Simulation summary

Calculations on the aqueous equilibrium [Co(NH3)4(H2O)2]²⁺ + NH3 ⇌ [Co(NH3)5(H2O)]²⁺ + H2O with LC-ωPBE-D3(BJ)/SMD//B3LYP-D4 with no outer waters (remark: the same calculation in ωB97M-V/SMD missed its lab check; the method's mean absolute error on like measurements is 8.8 log units) yield a log10 of the binding constant at 25 °C of 3.6.

Calculations on an isolated neutral Sr–Tl atom pair (lowest electronic state found, head-on collision, by centre-of-mass energy) with scalar-relativistic MP2 (remark: not checked against measurements; lacks spin-orbit coupling, which matters here) yield a distance of closest approach (at 1 eV) of 2.531 Å, a distance of closest approach (at 3 eV) of 2.252 Å, a distance of closest approach (at 10 eV) of 1.907 Å, a distance of closest approach (at 30 eV) of 1.581 Å and a distance of closest approach (at 100 eV) of 1.247 Å.

Calculations on the reactant complex of the gas-phase reaction Hf(N(CH3)2)3Cp + cyclo[NHSiH2NHSiH2] → Hf(cyclo[NSiH2NHSiH2])(N(CH3)2)2Cp + HN(CH3)2 (singlet; second reactant: a molecular model of a silazane ring of two Si; surface modeled: silicon nitride) with ωB97X-D3(BJ) yield a H-N distance (bond that the reaction forms) of 2.60 Å and a H-N Mayer bond order (bond that the reaction forms) of 0.00.

Calculations on interstitial H near the a-SiO2/a-InGaZnO4 interface (model 2) (5.0 Å into the amorphous InGaZnO4 from interface 1, bonded to 1 O at charge +1, bonded to 2 In at charge -1) with HISS (remark: one site in one model; shallow levels aren't counted) yield a stable charge across the gap of amorphous InGaZnO4 of 1 e.

Calculations on the reaction SiH2Cl* → SiH2* + Cl* (decomposition of an adsorbed fragment; the group's Cl moves to a surface Si atom that is three or more bonds from its site, and its Si atom bonds to a surface Si atom that is bonded to its site) at two neighbouring rebonded atoms at a step's foot (Si-SiH2Cl and Si-Cl) on otherwise bare Si(001)-2×1 surface with rebonded SB-type steps (4.73 nm² cell) with rev-vdW-DF2//r2SCAN+rVV10 (remark: not checked against measurements; a bare dimer is flat rather than buckled in some state; its electronic state is in doubt; the steps were kept buckled, though a level form with spins is lower in some methods) yield a reaction energy of -0.31 eV and a reaction energy (to the product, at the best site found) of -0.19 eV.

Calculations on gaseous Al(MeCp)Cl2 with PBE0-D3(BJ) yield a shortest Al-C distance (centre to ligand) of 2.197 Å, a longest Al-C distance (centre to ligand) of 2.239 Å, a Al-Cl distance (centre to ligand) of 2.121 Å, an intrinsic atomic orbital charge on the central Al of 1.10 e and a Bader charge on the central Al of 2.42 e.

Calculations on a Hf atom (in Cl3Hf; bonded to 3 Cl, and to 2 F and O of the surface) of reacted HfCl4 (split into Cl3Hf (on F and O) and Cl (on Al)) on amorphous Al2O3 with 7.2 F atoms/nm² (coverage 0.90 per nm²) with r2SCAN on r2SCAN+rVV10 geometries (remark: one small patch, and a learned potential made the glass; the surface is metastable, as it has a lower form; other products may be lower) yield a Bader charge of Hf (ground state) of 2.48 e, a Bader charge of Hf (with the core hole, counting its charge) of 2.52 e and an adsorbate's gain of Bader electrons with the core hole (which overstates the charge transfer) of 0.26.

With ωB97M-V//r2SCAN+rVV10, we obtain for the reaction N-H* + SiH(NMe2)3 → N-SiH(NMe2)2* + HNMe2 (first ligand exchange) on AlN(10-10), with one NH2 on each top Al and one H on each top N (0.93 nm² cell) (remark: not checked against measurements; other bonds change too) a reaction energy (from the separated reactants to the separated products) of -0.38 eV, a reaction energy (from the separated reactants to the adsorbed products, before desorption) of -0.84 eV and a desorption energy of the gaseous product of 0.45 eV.

With HSE06 on r2SCAN geometries, we obtain for the 30° Shockley partial in CdTe (F-43m) (Burgers vector 1/6⟨112⟩, line along ⟨110⟩, glide plane (111), lowest core structure found, dipole array with cores 22 Å apart) (remark: not checked against measurements) a line energy (core, elastic and stacking fault parts, mean of the Cd and Te cores) of 0.206 eV/Å.

With RPBE on rescaled r2SCAN geometries, we obtain for a free-standing 0.99 nm thick (110) film of CuAl2 (I4/mcm) (9 atomic layers, both faces Al-terminated and cut 1.35 Å above the next Al layer, with 4.9 H atoms/nm² adsorbed in an ordered layer on the top face, 300 K, current along [1-1-1]) (remark: not checked against measurements) a ballistic conductance per width (Fermi level shifted by -0.2 eV) of 9.18 G₀/nm, a ballistic conductance per width (Fermi level shifted by -0.1 eV) of 9.31 G₀/nm, a ballistic conductance per width (Fermi level shifted by +0.1 eV) of 7.44 G₀/nm and a ballistic conductance per width (Fermi level shifted by +0.2 eV) of 6.67 G₀/nm.

Calculations on an In atom (bonded to 6 O; 3.50 Å from the defect) at interstitial H (charge -1; as H on metal; nearest metals Ga at 1.7 Å, In at 1.9 Å, Zn at 2.2 Å, Ga at 3.0 Å and In at 3.4 Å) in non-crystalline In–Ga–Zn oxide with [In]:[Ga]:[Zn] = 3:1:2 with r²SCAN (remark: such values missed their lab check, which had only other elements; a learned potential made the glass; the structure isn't a minimum in HSE06; usually not the lowest form at this charge) yield a quadrupole coupling C_Q of ¹¹⁵In of -169 MHz and a field-gradient asymmetry η of 0.78.

With RPBE ΔSCF on r2SCAN+rVV10 geometries, we obtain for a C atom (bonded to 3 H and Ga, and to Ru of the surface; one of 2 alike) of intact adsorbed GaMe3 on bare RuAl(110) (coverage 1.00 per nm²) (remark: its lab check passed, but had no case like this; at best metastable, as a reacted form is lower) a core-level C 1s binding energy (from the Fermi level, calibrated to one measured line) of 283.39 eV.